Calculated properties

formula  symmetry  system  theory  remark  result
Ag₃TeSe₄  Pmn2₁, No. 31  -  PBEsol  -  lowest optical phonon at the zone centre (negative if imaginary) 18.92 cm⁻¹
FeSi-type RuSi  P213  Pd substituting for Si, 25% Pd  r²SCAN  -  lattice constant a 4.759 Å; mean distance from the doped site to its 13 nearest neighbours 2.740 Å; change in volume per atom 3.379 %
SrCaI4  P2/m  Te substituting for I (next to 1 Ca and 2 Sr), 1 in 16  PBEsol+SOC  doubtful: the moment doesn't fit the electron count, so bands are partly filled on this k-mesh  net spin moment of the cell 0.724 μB; largest spin moment on one atom 0.267 μB; largest orbital moment on one atom, in size 0.113 μB
Hf₃Zr₄N₇  R3, No. 146  substitutional carbon on the nitrogen site (site 2 of 3), on 1 of 14 sublattice sites  r²SCAN  -  lattice constant a 8.552 Å; lattice constant c 7.916 Å; mean distance from the doped site to its 6 nearest neighbours 2.260 Å; change in volume per atom 0.590 %
Y7RuI12  R-3  Br substituting for I (site 1 of 2), 1 in 24  PBEsol  -  density of states within about 0.4 eV of the Fermi level 0.524 states/eV per atom; spin polarisation near the Fermi level -5.05 %; largest spin moment on one atom 0.069 μB
ScBiSe3  P21/m  (010) surface, 7.9 Å film  HSEsol  -  calculated band gap 2.08 eV
Pd₂Ni₃GeSi₃(010) slab  Amm2, No. 38  t_film = 10.7 Å  PBEsol  -  mean distance to the nearest neighbour 2.324 Å; distance between the film's outermost nuclei 10.21 Å; shortest distance between two atoms 2.225 Å
K₃LaBr₆(11-20) slab  R-3, No. 148  t_film = 16.5 Å  PBEsol  -  ionization potential 6.21 eV
PuOsB4  Cmmm  (010) surface, 9.4 Å film  optPBE-vdW  not the ground state  density of states within about 0.2 eV of the Fermi level 0.985 states/eV per atom; spin polarisation near the Fermi level 77.08 %; largest spin moment on one atom 4.643 μB
Ta₃Ir  Pm-3n, No. 223  substitutional hafnium on the tantalum site, on 1 of 24 sublattice sites  LDA  -  density of states within about 0.4 eV of the Fermi level 0.560 states/eV per atom
ZnIn₂  Fm-3m, No. 225  -  TM  doubtful  density of states within about 0.4 eV of the Fermi level 0.318 states/eV per atom
Ti₂Pd₂GaBi  I-42d, No. 122  -  r²SCAN  -  lattice constant a 6.145 Å; lattice constant c 12.20 Å